Simulation summary

1. ordered Hf0.5Zr0.5O2 (No. 7), H interstitial defect complexed with a La dopant on a Zr site, an ordered alloy, in its lowest form at each charge: DD-r²SCAN (remark: not checked against measurements) E(0/-2) - E_VBM 4.22 eV, rate of change with pressure of ET − EV for the (0/-2) level 4 meV/GPa, pressure coefficient of the depth of the (0/-2) charge transition level below the conduction band edge 9 meV/GPa